Calculated properties

amorphous In-Ga-Zn-O (In:Ga:Zn = 1:3:2), O atom (bonded to 2 Ga and 1 Zn; 3.87 Å from the defect) at an O vacancy holding two H (charge +2; as one H on metal and a hydroxyl; the missing O was bonded to 2 Ga and 1 Zn; nearest metals Ga at 1.9 Å, Ga at 2.0 Å, Zn at 2.9 Å, Ga at 3.3 Å and Ga at 3.3 Å)
functional: r2SCAN
remark: such values missed their lab check; a learned potential made the glass
C_Q (e²qQ/h) of ¹⁷O: 4.09 MHz
η_Q: 0.36

amorphous InGaZnO₄ (a-InGaZnO₄), O atom (bonded to 2 In, 1 Ga and 1 Zn; 3.01 Å from the defect) at an O vacancy holding one H (charge -1; as H on metal; the missing O was bonded to 3 In and 1 Ga; nearest metals In at 2.1 Å, In at 2.3 Å, Ga at 2.4 Å, In at 2.6 Å and Ga at 3.7 Å)
functional: r2SCAN
remark: such values missed their lab check; a learned potential made the glass; metals trap two of the electrons, and in HSE06 such forms are almost never as stable as charge +1
C_Q (e²qQ/h) of ¹⁷O: -1.50 MHz
η_Q: 0.66

amorphous In-Ga-Zn-O (In:Ga:Zn = 2:1:1), O atom (bonded to 4 In at 2.14 to 2.21 Å), defect-free, quenched sample 5
functional: LAK on r2SCAN geometries
remark: such values missed their lab check; a learned potential made the glass
C_Q (e²qQ/h) of ¹⁷O: 1.63 MHz

amorphous In-Ga-Zn oxide (In:Ga:Zn = 3:1:1), O atom (bonded to 1 In and 3 Zn; 3.60 Å from the defect) at an O vacancy holding one H (charge -1; as H on metal; the missing O was bonded to 2 In and 2 Zn; nearest metals Ga at 1.6 Å, In at 1.6 Å, Zn at 2.1 Å, Ga at 3.2 Å and Zn at 3.4 Å)
functional: LAK on r2SCAN geometries
remark: such values missed their lab check; a learned potential made the glass; it may ionize in a larger cell; metals trap two of the electrons, and in HSE06 such forms are almost never as stable as charge +1; the sign means little, as η is near 1
C_Q (e²qQ/h) of ¹⁷O: 0.93 MHz

amorphous In-Zn oxide (In:Zn = 5:1), O atom (bonded to 4 In; 2.86 Å from the defect) at an O vacancy (charge +2; the missing O was bonded to 3 In; nearest metals In at 2.0 Å, In at 2.3 Å, In at 2.7 Å, In at 3.2 Å and In at 3.3 Å)
functional: HSE06 on r2SCAN geometries
remark: such values missed their lab check; a learned potential made the glass
C_Q (e²qQ/h) of ¹⁷O: -1.59 MHz

amorphous In-Ga-Zn oxide (In:Ga:Zn = 1:1:4), O atom (bonded to 1 In and 2 Zn; 3.47 Å from the defect) at interstitial H (charge +1; as a hydroxyl; nearest metals Zn at 2.4 Å, Zn at 2.4 Å, Zn at 2.5 Å, Zn at 2.7 Å and Zn at 2.8 Å)
functional: r2SCAN
remark: such values missed their lab check; a learned potential made the glass
C_Q (e²qQ/h) of ¹⁷O: 3.79 MHz
η_Q: 0.70

amorphous In-Ga-Zn-O (In:Ga:Zn = 4:2:3), O atom (bonded to 3 In; 3.71 Å from the defect) at an O vacancy (charge 0; the missing O was bonded to 1 In, 1 Ga and 1 Zn; nearest metals Ga at 1.6 Å, Zn at 1.7 Å, In at 2.3 Å, In at 3.0 Å and Zn at 3.1 Å)
functional: r2SCAN
remark: such values missed their lab check; a learned potential made the glass
C_Q (e²qQ/h) of ¹⁷O: 4.15 MHz
η_Q: 0.36

amorphous In-Ga-Zn-O (In:Ga:Zn = 5:1:6), O atom (bonded to 2 In and 2 Zn at 2.07 to 2.19 Å), defect-free, quenched sample 2
functional: LAK on r2SCAN geometries
remark: such values missed their lab check; a learned potential made the glass
C_Q (e²qQ/h) of ¹⁷O: -3.38 MHz

amorphous ternary oxide containing indium and zinc in a mole ratio of 1 to 1, O atom (bonded to 4 Zn at 1.92 to 1.99 Å), defect-free, quenched sample 4
functional: LAK on r2SCAN geometries
remark: such values missed their lab check; a learned potential made the glass
C_Q (e²qQ/h) of ¹⁷O: -1.09 MHz

amorphous Ga2O3, O atom (bonded to 3 Ga; 2.98 Å from the defect) at interstitial H (charge -1; as a hydroxyl; nearest metals Ga at 2.3 Å, Ga at 2.5 Å, Ga at 2.6 Å, Ga at 2.9 Å and Ga at 3.2 Å)
functional: HSE06 on r2SCAN geometries
remark: such values missed their lab check; a learned potential made the glass; metals trap two of the electrons, and in HSE06 such forms are almost never as stable as charge +1; includes a lasting rearrangement of the glass
C_Q (e²qQ/h) of ¹⁷O: 6.65 MHz

amorphous In-Ga-Zn-O (In:Ga:Zn = 3:1:2), O atom (bonded to 1 In, 1 Ga and 1 Zn; 2.58 Å from the defect) at an O vacancy holding one H (charge +1; as H on metal; the missing O was bonded to 3 In and 1 Ga; nearest metals In at 2.0 Å, In at 2.2 Å, In at 2.3 Å, Ga at 2.8 Å and Zn at 3.2 Å)
functional: LAK on r2SCAN geometries
remark: such values missed their lab check; a learned potential made the glass
C_Q (e²qQ/h) of ¹⁷O: 4.26 MHz

amorphous In-Ga oxide (In:Ga = 1:1), O atom (bonded to 1 In and 2 Ga; 3.42 Å from the defect) at an O vacancy (charge +2; the missing O was bonded to 3 In and 1 Ga; nearest metals Ga at 2.0 Å, In at 2.3 Å, In at 2.5 Å, In at 2.7 Å and In at 3.3 Å)
functional: LAK on r2SCAN geometries
remark: such values missed their lab check; a learned potential made the glass
C_Q (e²qQ/h) of ¹⁷O: 5.02 MHz

amorphous ternary oxide containing gallium and zinc in a mole ratio of 5 to 1, O atom (bonded to 2 Ga and 1 Zn at 1.83 to 1.99 Å) (the lower in coupling of 2 such), defect-free, quenched sample 2
functional: HSE06 on r2SCAN geometries
remark: such values missed their lab check; a learned potential made the glass
C_Q (e²qQ/h) of ¹⁷O: 4.44 MHz

amorphous In-Ga-Zn oxide (In:Ga:Zn = 5:1:3), O atom (bonded to 2 In, 1 Ga and 1 Zn at 1.85 to 2.37 Å), defect-free, quenched sample 1
functional: r2SCAN with semicore states
remark: such values missed their lab check; a learned potential made the glass; the sign means little, as η is near 1
C_Q (e²qQ/h) of ¹⁷O: -1.11 MHz